Relaxed structures from a DFT study of Mg on Si's site next to P on Si's site in Si3N4 (P63/m)

They can include metastable forms and reference structures, such as a clean host or a free molecule. Learned potentials proposed many of the starting structures, and made any amorphous part.

A periodic cell (MgN96PSi70, charge -1), relaxed in DD-r2SCAN (24.8% exact exchange):
168
Lattice="0 -13.1054 0 11.3496 -6.5527 0 -3.7832 6.5527 11.5686" pbc="T T T"
N 8.582 -15.238 0.734
Si 5.364 -14.609 0.727
Si 9.993 -14.251 0.735
N 5.167 -12.897 0.729
N 8.94 -11.261 0.725
N 1.37 -11.147 0.724
Si 7.395 -10.462 0.723
Si -0.208 -10.447 0.722
N 4.688 -8.785 0.721
N 0.008 -8.741 0.736
Si 1.601 -8.076 0.727
Si 9.171 -8.09 0.722
Mg 6.244 -7.641 0.721
N 1.416 -6.354 0.728
N 8.956 -6.353 0.728
N 5.17 -4.621 0.743
Si 3.596 -3.912 0.729
N 1.025 -2.187 0.726
N 3.789 -2.195 0.724
Si 2.41 -1.162 0.72
N 7.73 -8.862 0.754
Si 3.99 -9.216 2.138
N 10.334 -17.49 2.17
Si 7.778 -15.753 2.17
N 6.198 -15.056 2.174
N 2.37 -13.314 2.159
N 9.973 -13.32 2.194
Si 5.153 -11.953 2.175
Si 2.198 -11.595 2.171
Si 9.77 -11.607 2.172
N 6.554 -10.957 2.174
N 3.776 -10.931 2.227
N 2.402 -8.522 2.2
N 10.019 -8.481 2.194
Si 1.379 -5.408 2.172
Si 8.934 -5.401 2.163
Si 5.986 -5.019 2.225
N 0.003 -4.373 2.176
N 2.775 -4.391 2.178
N 7.572 -4.349 2.177
Si 0.218 -2.665 2.176
N 6.188 -6.681 2.446
N 8.577 -15.27 3.624
Si 5.364 -14.616 3.62
Si 9.977 -14.261 3.629
N 5.184 -12.903 3.624
N 1.359 -11.149 3.615
N 8.926 -11.108 3.612
Si -0.214 -10.447 3.616
Si 7.332 -10.434 3.604
N -0.003 -8.742 3.641
N 4.847 -8.684 3.635
N 7.499 -8.68 3.648
Si 1.577 -8.064 3.626
Si 9.149 -8.039 3.607
N 1.397 -6.347 3.624
N 8.98 -6.333 3.622
Si 3.558 -3.87 3.627
N 1.024 -2.177 3.622
N 3.775 -2.169 3.611
Si 2.402 -1.141 3.606
P 6.174 -7.67 3.651
N 5.145 -4.523 3.654
N 2.378 -0.197 5.044
Si 5.154 -11.956 5.063
Si 2.197 -11.587 5.057
N 3.785 -10.91 5.062
N 6.546 -10.929 5.061
Si 3.999 -9.208 5.079
N 2.427 -8.502 5.068
N -1.415 -6.75 5.065
N 6.137 -6.797 5.069
Si 1.364 -5.4 5.065
Si 8.945 -5.4 5.065
Si -1.596 -5.032 5.058
Si 5.97 -5.034 5.066
N -0.012 -4.368 5.056
N 2.758 -4.384 5.069
N 7.558 -4.381 5.069
Si 0.199 -2.662 5.057
Si 7.769 -2.666 5.064
N -1.387 -1.964 5.054
N 6.196 -1.96 5.066
N -1.018 2.173 5.066
N 8.579 -15.277 6.505
N 5.185 -12.898 6.507
N 1.369 -11.128 6.497
N 8.927 -11.144 6.507
Si -0.208 -10.437 6.508
Si 7.352 -10.448 6.51
N -0.001 -8.728 6.51
N 4.794 -8.724 6.527
N 7.566 -8.741 6.506
Si 1.585 -8.057 6.514
Si 9.149 -8.065 6.508
Si -1.38 -7.698 6.509
Si 6.19 -7.725 6.54
N 1.397 -6.343 6.51
N 8.963 -6.349 6.507
N 5.143 -4.615 6.516
Si 3.567 -3.893 6.516
N 1.003 -2.17 6.494
N 3.779 -2.187 6.491
Si 5.362 -1.511 6.511
Si 2.398 -1.15 6.483
N -0.005 -4.369 7.939
N -1.374 -1.965 7.946
N 2.36 -0.203 7.895
Si 5.153 -11.958 7.958
N 3.78 -10.924 7.956
N 6.546 -10.936 7.95
Si 3.983 -9.22 7.972
N 2.417 -8.501 7.957
N -1.414 -6.754 7.951
N 6.174 -6.759 7.959
Si 1.372 -5.399 7.96
Si -1.586 -5.038 7.953
Si 5.981 -5.042 7.966
N 2.771 -4.39 7.96
N 7.564 -4.371 7.951
Si 0.213 -2.658 7.957
Si 7.773 -2.663 7.953
N 6.198 -1.96 7.951
Si -2.408 1.15 7.956
Si 2.19 1.509 7.952
N -1.017 2.17 7.95
Si 7.35 -10.456 9.403
N -0.008 -8.719 9.4
N 4.793 -8.701 9.403
N 7.563 -8.749 9.384
Si 1.579 -8.06 9.404
Si -1.382 -7.697 9.398
Si 6.201 -7.711 9.404
N 1.395 -6.348 9.398
N -2.425 -4.604 9.396
N 5.156 -4.599 9.409
Si 3.573 -3.881 9.415
N 1.012 -2.173 9.391
N 3.785 -2.179 9.375
Si -2.205 -1.52 9.396
Si 5.366 -1.507 9.408
Si 2.403 -1.119 9.377
N -2.379 0.201 9.396
N 5.208 0.212 9.396
N 1.376 2.051 9.37
Si -0.21 2.681 9.395
N -2.755 4.369 9.39
N 2.438 -0.084 10.648
N -1.421 -6.767 10.847
N 6.202 -6.775 10.842
Si 1.373 -5.397 10.846
Si -1.585 -5.048 10.842
N -0.012 -4.39 10.812
N 2.781 -4.414 10.848
N 7.577 -4.378 10.845
Si 7.788 -2.669 10.841
N -1.396 -1.98 10.83
N 6.246 -1.931 10.832
Si -2.395 1.142 10.848
Si 2.214 1.531 10.808
N -0.999 2.16 10.846
Si 5.132 -11.957 10.85
N 3.796 -10.875 10.857
N 6.548 -10.943 10.85
Si 3.998 -9.187 10.857
N 2.416 -8.492 10.852
Si 5.995 -5.064 10.85
Si 0.204 -2.666 10.859

A periodic cell (MgN96PSi70, net moment 1 μB), relaxed in r2SCAN:
168
Lattice="0 -13.173 0 11.4081 -6.5865 0 -3.8027 6.5865 11.6245" pbc="T T T"
N 8.625 -15.311 0.737
Si 5.39 -14.687 0.731
Si 10.045 -14.327 0.737
N 5.197 -12.964 0.733
N 8.996 -11.31 0.727
N 1.376 -11.204 0.727
Si 7.43 -10.595 0.715
Si -0.208 -10.499 0.725
N 7.761 -8.903 0.696
N 0.008 -8.785 0.736
N 4.717 -8.847 0.722
Si 1.608 -8.117 0.729
Si 9.277 -8.087 0.713
Mg 6.217 -7.646 0.726
N 1.427 -6.387 0.731
N 9.002 -6.379 0.73
N 5.194 -4.642 0.747
Si 3.612 -3.929 0.733
N 1.024 -2.191 0.731
N 3.806 -2.205 0.73
Si 2.423 -1.164 0.724
Si 4.003 -9.266 2.147
N 10.388 -17.579 2.179
Si 7.818 -15.827 2.181
N 6.227 -15.135 2.185
N 2.383 -13.381 2.17
N 10.023 -13.389 2.203
Si 5.17 -12.018 2.184
Si 2.206 -11.655 2.183
Si 9.829 -11.675 2.188
N 3.794 -10.988 2.237
N 6.593 -11.008 2.176
N 2.414 -8.564 2.209
N 10.046 -8.546 2.192
Si 1.392 -5.439 2.183
Si 8.98 -5.415 2.179
Si 6.016 -5.031 2.236
N 0.004 -4.399 2.183
N 2.788 -4.409 2.19
N 7.611 -4.366 2.185
Si 0.222 -2.688 2.183
N 6.225 -6.706 2.451
N 8.619 -15.345 3.642
Si 5.39 -14.691 3.638
Si 10.028 -14.335 3.648
N 5.22 -12.966 3.638
N 1.365 -11.207 3.633
N 8.974 -11.169 3.627
Si -0.213 -10.499 3.634
Si 7.376 -10.499 3.626
N 4.87 -8.729 3.648
N 7.54 -8.728 3.596
Si 1.585 -8.105 3.643
Si 9.197 -8.072 3.628
N 1.407 -6.379 3.642
N 9.031 -6.363 3.636
Si 3.575 -3.888 3.646
N 1.016 -2.177 3.634
N 3.791 -2.177 3.639
Si 2.411 -1.143 3.624
N -0.003 -8.786 3.655
P 6.194 -7.702 3.66
N 5.169 -4.545 3.672
Si 5.18 -12.016 5.085
Si 2.208 -11.646 5.083
N 3.805 -10.966 5.085
N 6.58 -10.982 5.08
Si 4.017 -9.255 5.105
N 2.44 -8.545 5.091
N -1.421 -6.785 5.089
N 6.173 -6.834 5.088
Si 1.373 -5.427 5.09
Si 8.994 -5.424 5.092
Si -1.601 -5.061 5.086
Si 6.003 -5.058 5.088
N -0.012 -4.389 5.078
N 2.771 -4.4 5.096
N 7.598 -4.403 5.091
Si 0.198 -2.676 5.08
Si 7.809 -2.678 5.089
N -1.398 -1.975 5.073
N 6.225 -1.972 5.092
N 2.392 -0.198 5.071
N -1.023 2.185 5.09
N 8.62 -15.351 6.538
N 5.215 -12.963 6.536
N 1.376 -11.19 6.53
N 8.973 -11.201 6.537
Si -0.208 -10.49 6.54
Si 7.393 -10.502 6.539
N 0 -8.772 6.541
N 7.605 -8.785 6.516
Si 1.594 -8.098 6.545
Si 9.197 -8.104 6.538
Si -1.387 -7.737 6.541
N 1.408 -6.374 6.542
N 9.011 -6.381 6.538
N 5.169 -4.642 6.546
Si 3.587 -3.916 6.547
N 1.006 -2.177 6.524
Si 5.391 -1.515 6.543
Si 2.407 -1.155 6.517
N 4.819 -8.768 6.557
Si 6.22 -7.767 6.568
N 3.799 -2.197 6.557
N 2.38 -0.207 7.942
Si 5.181 -12.014 7.991
N 3.8 -10.98 7.996
N 6.58 -10.99 7.986
Si 4.003 -9.265 8.009
N 2.429 -8.545 7.994
N -1.421 -6.788 7.99
N 6.208 -6.796 7.994
Si 1.376 -5.427 7.997
Si -1.595 -5.063 7.992
Si 6.017 -5.073 7.998
N -0.005 -4.389 7.978
N 2.786 -4.408 8.003
N 7.604 -4.394 7.99
Si 0.211 -2.671 7.993
Si 7.815 -2.678 7.991
N -1.381 -1.975 7.982
N 6.225 -1.973 7.994
Si -2.418 1.156 7.994
Si 2.203 1.519 7.991
N -1.023 2.183 7.989
Si 7.39 -10.508 9.446
N -0.01 -8.763 9.447
N 7.602 -8.793 9.424
N 4.817 -8.743 9.448
Si 1.587 -8.104 9.447
Si 6.233 -7.752 9.446
Si -1.387 -7.733 9.443
N 1.404 -6.382 9.441
N -2.439 -4.628 9.441
N 1.017 -2.185 9.438
Si -2.216 -1.526 9.44
Si 2.398 -1.115 9.431
N -2.389 0.202 9.441
N 5.237 0.216 9.441
N 1.382 2.062 9.415
Si -0.212 2.696 9.439
N -2.772 4.397 9.436
N 5.187 -4.625 9.454
Si 3.597 -3.922 9.458
N 3.807 -2.193 9.511
Si 5.407 -1.502 9.45
N 2.458 -0.074 10.705
Si 5.158 -12.003 10.895
N 6.583 -10.998 10.901
N 3.815 -10.925 10.911
Si 4.018 -9.226 10.909
N 2.427 -8.536 10.904
N -1.428 -6.801 10.9
N 6.233 -6.81 10.894
Si 1.363 -5.436 10.895
Si -1.599 -5.075 10.894
Si 6.039 -5.096 10.896
N -0.016 -4.415 10.863
N 2.794 -4.449 10.897
N 7.621 -4.402 10.898
Si 0.197 -2.684 10.91
Si 7.844 -2.691 10.891
N -1.402 -1.989 10.881
N 6.282 -1.946 10.883
Si -2.4 1.144 10.899
Si 2.224 1.552 10.86
N -1.005 2.174 10.898
